First-principles data

1. Co₃NiSi₈ in I4/mmm, neutral point defect Si_Co (site 2 of 2), periodic cell with 24 atoms: LDA density of states within about 0.4 eV of the Fermi level 0.276 states/eV per atom
2. NaCuAs in P6₃/mmc, neutral point defect V_Na, periodic cell with 24 atoms: PBE (remark: doubtful) density of states within about 0.4 eV of the Fermi level 0.596 states/eV per atom
3. Nb₄C₃ in R3̄m, point defect B_C (site 2 of 2), sublattice concentration 1/12: PBEsol density of states within about 0.4 eV of the Fermi level 0.392 states/eV per atom
4. Co3S4 in I41/amd: LDA density of states within about 0.4 eV of the Fermi level 0.679 states/eV per atom
5. Si₂CGe in P3m1, neutral point defect V_Ge (site 2 of 3), periodic cell with 36 atoms: GFN1-xTB (tight binding) density of states within about 0.4 eV of the Fermi level 0.159 states/eV per atom
6. MoAl₅ in P6₃22: r2SCAN density of states within about 0.4 eV of the Fermi level 0.181 states/eV per atom
7. ordered PdSbTe₀.₅Se₀.₅ in P2₁: r2SCAN density of states within about 0.4 eV of the Fermi level 0.405 states/eV per atom, energy of mixing from PdSbSe and PdSbTe in the P213 structure 11.99 meV/atom
8. Na₃Li₃ZnGa₂ in Cm: r2SCAN+D3(BJ) density of states within about 0.4 eV of the Fermi level 0.374 states/eV per atom
9. NbWS₂Se₂ in P6̄m2, point defect Sb_W, 25% Sb-doped: PBE+D3(BJ) (remark: doubtful) density of states within about 0.4 eV of the Fermi level 0.541 states/eV per atom
10. Mn3CoPt2Ni2 in C2/m: PBEsol (remark: doubtful) density of states within about 0.4 eV of the Fermi level 1.107 states/eV per atom, energy of mixing from Co2PtNi and Mn2PtNi in the Cmmm structure -4.070 meV/atom
11. TaMoN₂ in P6₃/mmc, neutral point defect V_N, periodic cell with 32 atoms: PBE density of states within about 0.4 eV of the Fermi level 0.320 states/eV per atom
12. ordered TiSe₀.₅S₀.₅ in Imm2: r2SCAN (remark: doubtful: the average over energy may be far from the value at the Fermi level itself, and can even change the other way) density of states within about 0.4 eV of the Fermi level 0.298 states/eV per atom